DFT results

Within PBEsol, the (100) surface of TbCoO3 (Pnma) (5.5 Å film) is found to have a surface energy γ of 1.28 J/m^2.

Within PET-OMat-S (machine-learned potential), a (010)-oriented Sc$_{5}$GeS$_{5}$ surface (#12) (thickness t = 7.8 Å) is found to have a surface energy γ of 0.55 J/m^2.

The (010) surface of Sc2In2GaN5 (Immm) (9.1 Å film) was studied in r2SCAN+rVV10, where its surface energy γ equals 1.27 J/m^2.

Within r²SCAN, a (100)-oriented Pt$_{8}$Hf surface (#139) (thickness t = 16.8 Å) is found to have a surface energy γ of 2.25 J/m^2.

Within MACE-MPA-0 (machine-learned potential), a (001)-oriented B19 PtV surface (thickness t = 9.5 Å) is found to have a surface energy γ of 1.84 J/m^2.

a (100)-oriented FeTi$_{4}$ surface (#87) (thickness t = 14.1 Å) was studied in MS-PBEl (remark: doubtful: it includes the strain energy of another functional's geometry), where its surface energy γ equals 2.44 J/m^2.

The (110) face of strontium pyrotantalate (Sr$_{2}$Ta$_{2}$O$_{7}$) (#12) (thickness t = 11.2 Å) was studied in vdW-DF3-opt1 (remark: doubtful: it includes the strain energy of another functional's geometry), where its surface energy γ equals 0.72 J/m^2.

a (10$\bar{1}$0)-oriented AlZn$_{3}$Ca$_{2}$ surface (#194) (thickness t = 14.5 Å) was studied in LDA (remark: doubtful: it includes the strain energy of another functional's geometry), where its surface energy γ equals 1.27 J/m^2.

a (110)-oriented AgAuSc surface (#123) (thickness t = 9.9 Å) was studied in HSE12s (remark: doubtful: it includes the strain energy of another functional's geometry), where its surface energy γ equals 1.19 J/m^2.

Within PET-OMat-S+D3(BJ) (machine-learned potential), a (010)-oriented CdAg$_{2}$SiSeTe$_{3}$ surface (#8) (thickness t = 13.1 Å) is found to have a surface energy γ of 0.51 J/m^2.

The (100) surface of Au2PdSn (I-4m2) (6.1 Å film) was studied in r²SCAN, where its surface energy γ equals 0.92 J/m^2.

The (11-20) surface of Ti4InSnC2 (P-6m2) (4.7 Å film) was studied in HSE12s (remark: doubtful: it includes the strain energy of another functional's geometry), where its surface energy γ equals 2.31 J/m^2.

The (100) surface of FrLiPo (P4/nmm) (10.3 Å film) was studied in PET-MAD-S 1.6 (machine-learned potential), where its surface energy γ equals 0.27 J/m^2.

Within r²SCAN, a (110)-oriented Y$_{2}$Mg$_{3}$ surface (#123) (thickness t = 5.3 Å) is found to have a surface energy γ of 0.93 J/m^2.

a (010)-oriented SnSrS$_{2}$ surface (#11) (thickness t = 4.1 Å) was studied in HSE12s (remark: doubtful: it includes the strain energy of another functional's geometry), where its surface energy γ equals 0.39 J/m^2.

Within LAK, a (010)-oriented AlIn$_{3}$N$_{3}$P surface (#8) (thickness t = 3.6 Å) (remark: doubtful: it includes the strain energy of another functional's geometry) is found to have a surface energy γ of 1.29 J/m^2.